Simulation summary

At the r2SCAN+rVV10 level, monoclinic Y5SnS5 in C2/m shows an occupied S 3p band center relative to the Fermi level of -4.34 eV.
At the r2SCAN+rVV10 level, tetragonal CuGe2Te4 in P-42m shows an occupied Te 5s band center relative to the Fermi level of -11.89 eV, a tellurium 5p occupation number per atom of 4.2 and an occupied Te 5p band center relative to the Fermi level of -3.47 eV.
At the r2SCAN level, orthorhombic RbPdNp2S4 in Cmcm shows an occupied Np 5f band center relative to the Fermi level of -0.85 eV, a sulfur 3p occupation number per atom of 4.6 and an occupied S 3p band center relative to the Fermi level of -3.49 eV.
According to r2SCAN+rVV10, triclinic Cs3Am2Cl8 in P-1 has an occupied Cl 3p band center relative to the Fermi level of -3.86 eV.
At the r2SCAN+rVV10 level, orthorhombic ScTeSe in Cmcm shows an occupied Se 4p band center relative to the Fermi level of -3.64 eV.
At the r2SCAN+rVV10 level, monoclinic La6Bi2SbTe3 in C2/m shows an occupied Bi 6p band center relative to the Fermi level of -2.34 eV, an antimony 5s occupation number per atom of 1.5, an occupied Sb 5s band center relative to the Fermi level of -9.33 eV, an antimony 5p occupation number per atom of 3.7, an occupied Sb 5p band center relative to the Fermi level of -2.49 eV and a tellurium 5s occupation number per atom of 1.6.
At the r2SCAN+rVV10 level, orthorhombic Ba2BiSnTe5 in Cmc2_1 shows an occupied Sn 5s band center relative to the Fermi level of -7.56 eV, a tin 5p occupation number per atom of 2.2, a tellurium 5s occupation number per atom of 1.8, an occupied Te 5s band center relative to the Fermi level of -11.33 eV, a tellurium 5p occupation number per atom of 4.8 and an occupied Te 5p band center relative to the Fermi level of -2.78 eV.
According to r2SCAN, tetragonal Sr2Pd3InAs4 in P-4m2 has an occupied As 4s band center relative to the Fermi level of -11.28 eV, an arsenic 4p occupation number per atom of 3.8 and an occupied As 4p band center relative to the Fermi level of -3.60 eV.
At the r2SCAN+rVV10 level, orthorhombic FrUZrTe5 in Pmma shows an occupied Te 5s band center relative to the Fermi level of -10.80 eV, a tellurium 5p occupation number per atom of 4.4 and an occupied Te 5p band center relative to the Fermi level of -2.32 eV.
According to r2SCAN, rhombohedral Y8GeSe3S3 in R-3m has an occupied Se 4p band center relative to the Fermi level of -4.84 eV, a sulfur 3p occupation number per atom of 4.6 and an occupied S 3p band center relative to the Fermi level of -5.45 eV.
At the r2SCAN level, La2Ni3ZnP4 in P-4m2 shows an occupied Zn 3d band center relative to the Fermi level of -8.38 eV, a phosphorus 3p occupation number per atom of 3.8 and an occupied P 3p band center relative to the Fermi level of -4.38 eV.
According to r2SCAN, InNbSeS in P3m1 has an occupied Se 4p band center relative to the Fermi level of -3.38 eV, a sulfur 3p occupation number per atom of 4.4 and an occupied S 3p band center relative to the Fermi level of -3.87 eV.
According to r2SCAN+rVV10, rhombohedral Y8Sb3PTe4 in R-3m has an occupied P 3p band center relative to the Fermi level of -3.44 eV, a tellurium 5s occupation number per atom of 1.6, an occupied Te 5s band center relative to the Fermi level of -12.56 eV, a tellurium 5p occupation number per atom of 4.6 and an occupied Te 5p band center relative to the Fermi level of -4.21 eV.
At the r2SCAN level, cubic NiSnS in P2_13 shows an occupied S 3p band center relative to the Fermi level of -4.15 eV.
According to r2SCAN+rVV10, La4GeP2 in Cmcm has an occupied Ge 4p band center relative to the Fermi level of -1.35 eV, a phosphorus 3p occupation number per atom of 3.7 and an occupied P 3p band center relative to the Fermi level of -2.58 eV.
According to r2SCAN+rVV10, monoclinic InTi5Te8 in C2/m has an occupied Te 5s band center relative to the Fermi level of -11.67 eV, a tellurium 5p occupation number per atom of 4.5 and an occupied Te 5p band center relative to the Fermi level of -3.31 eV.
According to r2SCAN, monoclinic NiGeAs4 in P2_1/c has an occupied As 4s band center relative to the Fermi level of -11.02 eV, an arsenic 4p occupation number per atom of 3.4 and an occupied As 4p band center relative to the Fermi level of -3.64 eV.
At the r2SCAN level, tetragonal PaMn2Si2C in P4/mmm shows an occupied Si 3p band center relative to the Fermi level of -3.87 eV, a carbon 2p occupation number per atom of 3.3 and an occupied C 2p band center relative to the Fermi level of -4.22 eV.
At the r2SCAN level, monoclinic Ta2Nb4C3As3 in C2/c shows an occupied As 4s band center relative to the Fermi level of -12.10 eV, an arsenic 4p occupation number per atom of 3.6 and an occupied As 4p band center relative to the Fermi level of -4.17 eV.
At the r2SCAN+rVV10 level, monoclinic Y6BiAs2Se3 in C2/m shows an occupied As 4s band center relative to the Fermi level of -11.49 eV, an arsenic 4p occupation number per atom of 3.9, an occupied As 4p band center relative to the Fermi level of -3.40 eV, a selenium 4p occupation number per atom of 4.7 and an occupied Se 4p band center relative to the Fermi level of -4.96 eV.
At the r2SCAN+rVV10 level, rhombohedral AgSn4Se8 in R-3m shows an occupied Se 4p band center relative to the Fermi level of -3.13 eV.
According to r2SCAN, tetragonal La2MnNi3P4 in P-4m2 has an occupied Ni 3d band center relative to the Fermi level of -2.40 eV, a phosphorus 3p occupation number per atom of 3.7 and an occupied P 3p band center relative to the Fermi level of -4.26 eV.
According to r2SCAN+rVV10, La4BiAs2P in P2/m has an occupied Bi 6p band center relative to the Fermi level of -1.46 eV, an arsenic 4s occupation number per atom of 1.5, an occupied As 4s band center relative to the Fermi level of -9.68 eV, an arsenic 4p occupation number per atom of 3.9, an occupied As 4p band center relative to the Fermi level of -1.75 eV and a phosphorus 3p occupation number per atom of 4.0.
According to r2SCAN, orthorhombic LaTc2C2 in Fddd has an occupied C 2p band center relative to the Fermi level of -4.32 eV.